formula & space group & system & functional & remark & nuclear quadrupole coupling constant e²qQ/h of ⁶³Cu [MHz] \\
\hline
α-Al$_2$O$_3$ & - & Ga–Cu complex (Ga$_{Al}$–Cu$_{i}$), charge 0, spin 1/2, about C3 symmetry, nucleus: Cu with 1 Ga at 2.10 Å, 6 O at 2.12 to 2.17 Å and 1 Al at 2.28 Å, part of the defect, 2.1 Å from the atom with the most spin & PBEsol on HSE06 geometries & not checked against measurements; this charge is never the stable one & -9.28 \\
monoclinic HfO$_2$ & No. 14 & La–Cu complex (La$_{Hf}$–Cu$_{i}$), charge -1, spin 1/2, about C1 symmetry, nucleus: Cu with 3 O at 1.94 to 2.23 Å and 4 Hf at 2.59 to 2.77 Å, part of the defect and with the most spin & r2SCAN on HSE06 geometries & not checked against measurements; this charge is never the stable one & -48.8 \\
HfSiO$_4$ & No. 141 & Cu incorporated on the Hf sublattice, charge -1, spin 1, about C2v symmetry, nucleus: Cu with 6 O at 1.99 to 2.18 Å, part of the defect and with the most spin & r2SCAN on HSE06 geometries & not checked against measurements & 7.16 \\